zincblende SiC, substitutional Rh on the C site, charge +1 by PBEsol (partly with r2SCAN force constants) + T-matrix (remark: not checked against measurements; the defect's scattering is probably a little low; a charged defect's resonance can depend on the cell's size; from a small supercell, whose images affect the defect strongly) -> lowest phonon resonance frequency (sharp or broad resonance) in the scattering phase shifts 2.8 THz
beta-Si3N4, substitutional S on the N site, 2c (on the threefold axis) N site, charge -1 by PBEsol (partly with r2SCAN force constants) + T-matrix (remark: not checked against measurements; the defect's scattering is probably a little low; a charged defect's resonance can depend on the cell's size; this method makes the pure crystal's conductivity far too high) -> lowest phonon resonance frequency (sharp or broad resonance) in the scattering phase shifts 4.8 THz
α-Al2O3 (space group No. 167), substitutional C on the Al site, neutral, 1 unpaired electron, C relaxed off the site by HSE06 (partly with r2SCAN force constants) + T-matrix (remark: not checked against measurements; leaves out scattering by the defect's spin or reorientation) -> lowest phonon resonance frequency (sharp or broad resonance) in the scattering phase shifts 8.6 THz
zincblende InAs (space group No. 216), substitutional Sc on the In site, neutral by HSE06 (partly with r2SCAN force constants) + T-matrix (remark: not checked against measurements) -> lowest phonon resonance frequency (sharp or broad resonance) in the scattering phase shifts 2.4 THz
wurtzite ZnO, substitutional Mn on the Zn site, charge +1, 4 unpaired electrons by r2SCAN + T-matrix (remark: not checked against measurements; the defect's scattering is probably a little low; a charged defect's resonance can depend on the cell's size; leaves out scattering by the defect's spin or reorientation) -> lowest phonon resonance frequency (sharp or broad resonance) in the scattering phase shifts 2.2 THz
alpha-Ga2O3 (space group No. 167), substitutional Zr on the Ga site, charge +1 by r2SCAN + T-matrix (remark: not checked against measurements; the defect's scattering is probably a little low; a charged defect's resonance can depend on the cell's size) -> lowest phonon resonance frequency (sharp or broad resonance) in the scattering phase shifts 4.1 THz
2H-AlN, substitutional Cr on the Al site, neutral, 3 unpaired electrons by HSE06 (partly with r2SCAN force constants) + T-matrix (remark: not checked against measurements; leaves out scattering by the defect's spin or reorientation; from a small supercell, whose images affect the defect strongly; the force constants are rough) -> lowest phonon resonance frequency (sharp or broad resonance) in the scattering phase shifts 4.5 THz
zincblende Ge0.5Si0.5, substitutional Fe on the Ge site, ordered model, charge -1, 1 unpaired electron by PBEsol (partly with r2SCAN force constants) + T-matrix (remark: not checked against measurements; leaves out scattering by the defect's spin or reorientation; rough, as its electronic state depends on the k-points; the real, disordered material conducts heat much less well) -> lowest phonon resonance frequency (sharp or broad resonance) in the scattering phase shifts 1.5 THz
cubic diamond (C), substitutional O, charge +1, 1 unpaired electron by HSE06 (partly with r2SCAN force constants) + T-matrix (remark: not checked against measurements; leaves out scattering by the defect's spin or reorientation; from a small supercell, whose images affect the defect strongly) -> lowest phonon resonance frequency (sharp or broad resonance) in the scattering phase shifts 19 THz
ZnInGaO4 (space group No. 160), substitutional Al on the Ga site, ordered model, neutral by r2SCAN + T-matrix (remark: not checked against measurements; the real, disordered material conducts heat much less well) -> lowest phonon resonance frequency (sharp or broad resonance) in the scattering phase shifts 4.9 THz
diamond cubic Si, substitutional K, neutral, 1 unpaired electron, K relaxed off the site by HSE06 (partly with r2SCAN force constants) + T-matrix (remark: not checked against measurements; leaves out scattering by the defect's spin or reorientation; from a small supercell, whose images affect the defect strongly; rough, as an atom is too loosely held to be harmonic) -> lowest phonon resonance frequency (sharp or broad resonance) in the scattering phase shifts 1.3 THz